a Si dangling bond (backed by three Si) near the interface of Al2O3 on Si(001), 0.5 Å into the Si from interface 2, the lower (001) face of Si against Al2O3, total charge 0, reaction: among the atoms of Si-Cl + H2O, a step that breaks Si-Cl, Al-O and O-H and forms Si-O, Al-Cl and O-H
functional: HISS
remark: one path at one site in one model; not checked against measurements
initial-state energy relative to the isolated neutral passivated site and gas-phase H2O: 0.26 eV

As3≡Ga• dangling bond near the Al2O3/In0.5Ga0.5As(110) interface, 1.2 Å into the In0.5Ga0.5As from interface 1, the upper (110) face of In0.5Ga0.5As against Al2O3, total charge 0, reaction: Ga-H + H2O → Ga-OH + H2
functional: r2SCAN+rVV10
remark: one path at one site in one model; not checked against measurements
initial-state energy relative to the isolated neutral passivated site and gas-phase H2O: -0.78 eV
transition-state energy relative to the isolated neutral passivated site and gas-phase H2O: 0.04 eV

Si dangling bond with two Si and one O back bonds near the Si(001)/HfSiO4 interface, 0.6 Å into the Si from interface 2, the lower (001) face of Si against HfSiO4, total charge 0, reaction: Si-H + H2O → Si-OH + H2
functional: hybrid DFT (HSE06)
remark: one path at one site in one model; not checked against measurements
initial-state energy relative to the isolated neutral passivated site and gas-phase H2O: -0.53 eV
transition-state energy relative to the isolated neutral passivated site and gas-phase H2O: 1.13 eV
final-state energy EFS measured from the neutral passivated site and gas-phase H2O at infinite separation: -0.32 eV

Ge dangling bond with two Ge and one O back bonds near the Ge(001)/GeO2 interface, 0.9 Å into the Ge from interface 1, total charge 0, reaction: Ge-F + H2O → Ge-OH + HF
functional: HISS
remark: one path at one site in one model; not checked against measurements
initial-state energy relative to the isolated neutral passivated site and gas-phase H2O: 0.02 eV
final-state energy EFS measured from the neutral passivated site and gas-phase H2O at infinite separation: 0.15 eV